First-principles data

compound & case & theory & length of the forming H–F bond [Å] & Mayer bond order of the forming H-F bond \\
\hline
SiF$_{4}$ + HN(CH$_{3}$)$_{2}$ → SiF$_{3}$N(CH$_{3}$)$_{2}$ + HF TS (protolysis, gas phase) & singlet path & ωB97X-D3(BJ) & 1.14 & 0.52 \\